DFT results

Formula  Space group  Functional  G [GPa]  E-modulus [GPa]
WTe3O12  P-1  r²SCAN+rVV10  116  254
FeSiB  Cmcm, #63  r2SCAN  89  225